[PBE] Zn3LiNaTe4 (F-43m, #216), superlattice with 2/2 periodicity: electron effective mass = 0.11 electron masses